DFT results

melt-quenched amorphous InGaZnO4 (quench rate 270 K/ps), In atom (bonded to 6 O; 3.83 Å from the defect) at an O vacancy (charge 0; the missing O was bonded to 1 In and 2 Ga; nearest metals Ga at 1.7 Å, In at 2.0 Å, Ga at 2.1 Å, Ga at 3.0 Å and Zn at 3.3 Å) | DFT-r2SCAN (remark: such values missed their lab check, which had only other elements; a learned potential made the glass) | quadrupole coupling C_Q of ¹¹⁵In: -229 MHz | field-gradient asymmetry η: 0.44